The Mn$_{Ga}$–Ge$_{Ga}$ pair in gallium nitride (charge 0, spin 5/2, about C1 symmetry, nucleus: Ga with 4 N at 1.91 to 1.96 Å, 3.17 Å from the atom with the most spin) was studied in HSE06, where its C$_Q$(⁶⁹Ga) equals -11.6 MHz, its EFG asymmetry (V$_{xx}$ − V$_{yy}$)/V$_{zz}$ equals 0.31, its Voronoi atomic spin population ρ equals 0.010 electrons, its N$_s$↑ − N$_s$↓ in the atom's PAW sphere equals 0.002 electrons, its l = 1 component of the spin population in the atom's PAW sphere equals 0.003 electrons and its d contribution to the site's PAW-sphere spin magnetisation equals 0.003 electrons. The F$_{O}$–Ca$_{Ga}$ pair in β-gallium oxide (charge +1, spin 1/2, on the O site with 3 Ga at a mean 1.91 Å and the Ga site with 6 O at a mean 2.00 Å, about C1 symmetry, nucleus: Ga with 6 O at 1.94 to 2.08 Å, 4.4 Å from the atom with the most spin) was studied in r²SCAN on HSE06 geometries, where its C$_Q$(⁶⁹Ga) equals 11.7 MHz and its Voronoi atomic spin population ρ equals 0.000 electrons. The N$_{O}$–N$_{O}$ pair in IGZO in P2/m, monoclinic (Ga and Zn ordered in rows, charge +1, spin 1/2, on the O site with 2 Ga and 2 Zn at a mean 1.99 Å and the O site with 2 Ga and 2 Zn at a mean 1.99 Å, about C2h symmetry, nucleus: Ga with 5 O at 1.88 to 2.16 Å, 3.55 Å from the atom with the most spin, mean of 4 alike) was studied in HSE06 (remark: the sign means little, as η is near 1), where its C$_Q$(⁶⁹Ga) equals -8.59 MHz and its EFG asymmetry (V$_{xx}$ − V$_{yy}$)/V$_{zz}$ equals 0.96. Within r²SCAN on HSE06 geometries, the Ga$_{Hf}$–F$_{O}$ pair in HZO in Pc, monoclinic (polar orthorhombic phase, Hf and Zr in alternate (001) planes, charge -1, spin 1/2, on the O site with 2 Hf and 1 Zr at a mean 2.11 Å, about C1 symmetry, nucleus: Ga with 3 O at 1.97 to 2.00 Å, part of the defect and with the most spin) (remark: this charge is never the stable one) is found to have a C$_Q$(⁶⁹Ga) of 17.9 MHz and a Voronoi atomic spin population ρ of 0.494 electrons.